Compound, Symmetry, Case, Functional, Vibrational energy ħω of Cl in the fixed host (lowest of three modes) [meV], Vibrational energy ħω of Cl in the fixed host (middle of three modes) [meV], Vibrational energy ħω of Cl in the fixed host (highest of three modes) [meV]
titanium disilicide, "Cmcm, #63", "V_Si–Cl complex, most stable Si vacancy site, Cl with 4 Ti and 8 Si neighbors", DFT-r2SCAN, 19, 24, 26
iridium(IV) oxide, "P42/mnm, #136", "chlorine interstitial migration, Cl on the O site with that atom kicked out in the ground state, at the highest saddle point for 3D diffusion, where Cl has 3 Ir and 6 O neighbors and host O is off-lattice", DFT-r2SCAN, 30, 54, 64